When dissociative ionization of gaseous SiF3(OSiH3) into SiF2(OSiH3) + F⁺ + 2 e⁻ by electron impact is calculated with CCSD(T)//ωB97X-D3(BJ) (remark: not checked against measurements), the thermochemical threshold energy at 0 K is 24.44 eV.
We ran B2GP-PLYP-D3(BJ)//ωB97X-D3(BJ) on the gas-phase dissociative ionization e⁻ + LaCp2 → LaCp + Cp⁺ + 2 e⁻ (remark: not checked against measurements; a ground state's spin is unsure) and found that its thermochemical threshold energy at 0 K is 12.62 eV.
We ran B2GP-PLYP-D3(BJ)//ωB97X-D3(BJ) on the gas-phase ion-pair formation e⁻ + ZnCp2 → ZnCp⁺ + Cp⁻ + e⁻ (remark: not checked against measurements) and found that its thermochemical threshold energy at 0 K is 8.26 eV.
We ran PBE0-D3(BJ)//ωB97X-D3(BJ) on the gas-phase dissociative electron attachment e⁻ + ZnMe(SMe) → ZnMe + SMe⁻ (remark: not checked against measurements) and found that its thermochemical threshold energy at 0 K is 1.61 eV.